Simulation summary

A15 Mo3Si ((001) single crystal, transport along [100], fully diffuse surface scattering (p = 0)) was studied in r²SCAN + a Boltzmann size-effect model (remark: not checked against measurements; its bulk resistivity comes from a calculation that missed its lab check), where its square-wire resistivity at 295 K (5 nm wide) equals 33.4 μΩ cm, its square-wire resistivity at 295 K (10 nm wide) equals 22.9 μΩ cm and its square-wire resistivity at 295 K (20 nm wide) equals 17.6 μΩ cm. TaPd2 (Immm) ((101) top surface, current along [010], single crystal with fully diffuse surfaces) was studied in r²SCAN + a Boltzmann size-effect model (remark: not checked against measurements; its bulk resistivity comes from a calculation that missed its lab check), where its square-wire resistivity at 295 K (5 nm wide) equals 29.6 μΩ cm, its square-wire resistivity at 295 K (10 nm wide) equals 20.9 μΩ cm and its square-wire resistivity at 295 K (20 nm wide) equals 16.5 μΩ cm. Zr2Si (I4/mcm, tetragonal) (Fuchs–Sondheimer p = 0, no grain-boundary scattering, averaged over orientations) was studied in r²SCAN + a Boltzmann size-effect model (remark: not checked against measurements; its bulk resistivity comes from a calculation that missed its lab check), where its square-wire resistivity at 295 K (5 nm wide) equals 72.7 μΩ cm, its square-wire resistivity at 295 K (10 nm wide) equals 48.5 μΩ cm, its square-wire resistivity at 295 K (20 nm wide) equals 36.2 μΩ cm and its square-wire resistivity at 295 K (50 nm wide) equals 29.1 μΩ cm. Cu2As (P4/nmm, tetragonal) ((100) single crystal, transport along [010], fully diffuse surface scattering (p = 0)) was studied in r²SCAN + a Boltzmann size-effect model (remark: not checked against measurements; its bulk resistivity comes from a calculation that missed its lab check), where its square-wire resistivity at 295 K (5 nm wide) equals 28.2 μΩ cm, its square-wire resistivity at 295 K (10 nm wide) equals 20.1 μΩ cm and its square-wire resistivity at 295 K (20 nm wide) equals 16.0 μΩ cm. Within r²SCAN + a Boltzmann size-effect model, ScCu2 (I4/mmm, tetragonal) ((001) single crystal, transport along [100], fully diffuse surface scattering (p = 0)) (remark: not checked against measurements; its bulk resistivity comes from a calculation that missed its lab check) is found to have a square-wire resistivity at 295 K (5 nm wide) of 30.1 μΩ cm, a square-wire resistivity at 295 K (10 nm wide) of 21.0 μΩ cm and a square-wire resistivity at 295 K (20 nm wide) of 16.3 μΩ cm. FeSi-type RhSi ((111) single crystal, transport along [10-1], fully diffuse surface scattering (p = 0)) was studied in r²SCAN + a Boltzmann size-effect model (remark: not checked against measurements; its bulk resistivity comes from a calculation that missed its lab check; leaves out conduction by topological surface states), where its square-wire resistivity at 295 K (5 nm wide) equals 232 μΩ cm, its square-wire resistivity at 295 K (10 nm wide) equals 150 μΩ cm and its square-wire resistivity at 295 K (20 nm wide) equals 107 μΩ cm. Within r²SCAN + a Boltzmann size-effect model, CaCu2Ge2 (I4/mmm, tetragonal) ((101) single crystal, transport along [010], fully diffuse surface scattering (p = 0)) (remark: not checked against measurements; its bulk resistivity comes from a calculation that missed its lab check) is found to have a square-wire resistivity at 295 K (5 nm wide) of 43.4 μΩ cm, a square-wire resistivity at 295 K (10 nm wide) of 27.2 μΩ cm and a square-wire resistivity at 295 K (20 nm wide) of 19.1 μΩ cm. LuOs2Si2 (I4/mmm, tetragonal) (Fuchs–Sondheimer p = 0, no grain-boundary scattering, averaged over orientations) was studied in PBEsol + a Boltzmann size-effect model (remark: not checked against measurements; its bulk resistivity comes from a calculation that missed its lab check), where its square-wire resistivity at 295 K (5 nm wide) equals 39.3 μΩ cm, its square-wire resistivity at 295 K (10 nm wide) equals 27.8 μΩ cm, its square-wire resistivity at 295 K (20 nm wide) equals 22.1 μΩ cm and its square-wire resistivity at 295 K (50 nm wide) equals 18.9 μΩ cm. PdBi (P63/mmc) ((0001) top surface, current along [11-20], single crystal with fully diffuse surfaces) was studied in r²SCAN + a Boltzmann size-effect model (remark: not checked against measurements; its bulk resistivity comes from a calculation that missed its lab check), where its square-wire resistivity at 295 K (5 nm wide) equals 31.5 μΩ cm, its square-wire resistivity at 295 K (10 nm wide) equals 20.7 μΩ cm and its square-wire resistivity at 295 K (20 nm wide) equals 15.4 μΩ cm. Within r²SCAN + a Boltzmann size-effect model, L10 TiGa (P4/mmm, tetragonal) ((110) single crystal, transport along [001], fully diffuse surface scattering (p = 0)) (remark: not checked against measurements; its bulk resistivity comes from a calculation that missed its lab check) is found to have a square-wire resistivity at 295 K (5 nm wide) of 52.1 μΩ cm, a square-wire resistivity at 295 K (10 nm wide) of 38.5 μΩ cm and a square-wire resistivity at 295 K (20 nm wide) of 31.4 μΩ cm. Au2InGa2 (P63/mmc) (averaged over orientations, single crystal with fully diffuse surfaces) was studied in r²SCAN + a Boltzmann size-effect model (remark: not checked against measurements; its bulk resistivity comes from a calculation that missed its lab check), where its square-wire resistivity at 295 K (5 nm wide) equals 41.2 μΩ cm, its square-wire resistivity at 295 K (10 nm wide) equals 27.1 μΩ cm, its square-wire resistivity at 295 K (20 nm wide) equals 19.9 μΩ cm and its square-wire resistivity at 295 K (50 nm wide) equals 15.7 μΩ cm. C14 ReBe2 ((10-10)-oriented single crystal, current in the (10-10) plane at 90° to [-12-10], completely diffuse boundary scattering at the surfaces) was studied in r²SCAN + a Boltzmann size-effect model (remark: not checked against measurements; its bulk resistivity comes from a calculation that missed its lab check), where its square-wire resistivity at 295 K (5 nm wide) equals 22.9 μΩ cm, its square-wire resistivity at 295 K (10 nm wide) equals 17.2 μΩ cm and its square-wire resistivity at 295 K (20 nm wide) equals 14.2 μΩ cm. Within r²SCAN + a Boltzmann size-effect model, Sc2RuIn (P4/mmm, tetragonal) ((001) single crystal, transport along [100], fully diffuse surface scattering (p = 0)) (remark: not checked against measurements; its bulk resistivity comes from a calculation that missed its lab check) is found to have a square-wire resistivity at 295 K (5 nm wide) of 36.8 μΩ cm, a square-wire resistivity at 295 K (10 nm wide) of 28.3 μΩ cm and a square-wire resistivity at 295 K (20 nm wide) of 23.4 μΩ cm. Pd2Be (I4/mmm, tetragonal) (Fuchs–Sondheimer p = 0, no grain-boundary scattering, averaged over orientations) was studied in r²SCAN+SOC + a Boltzmann size-effect model (remark: not checked against measurements; its bulk resistivity comes from a calculation that missed its lab check), where its square-wire resistivity at 295 K (5 nm wide) equals 21.5 μΩ cm, its square-wire resistivity at 295 K (10 nm wide) equals 12.7 μΩ cm, its square-wire resistivity at 295 K (20 nm wide) equals 8.15 μΩ cm and its square-wire resistivity at 295 K (50 nm wide) equals 5.35 μΩ cm. Within RPBE + a Boltzmann size-effect model, YRh2Si2 (I4/mmm, tetragonal) (Fuchs–Sondheimer p = 0, no grain-boundary scattering, averaged over orientations) (remark: not checked against measurements; its bulk resistivity comes from a calculation that missed its lab check) is found to have a square-wire resistivity at 295 K (5 nm wide) of 57.6 μΩ cm, a square-wire resistivity at 295 K (10 nm wide) of 40.0 μΩ cm, a square-wire resistivity at 295 K (20 nm wide) of 31.0 μΩ cm and a square-wire resistivity at 295 K (50 nm wide) of 25.8 μΩ cm. bcc W ((111) single crystal, transport along [10-1], fully diffuse surface scattering (p = 0)) was studied in r²SCAN + a Boltzmann size-effect model (remark: not checked against measurements), where its square-wire resistivity at 295 K (5 nm wide) equals 23.5 μΩ cm, its square-wire resistivity at 295 K (10 nm wide) equals 14.2 μΩ cm and its square-wire resistivity at 295 K (20 nm wide) equals 9.48 μΩ cm.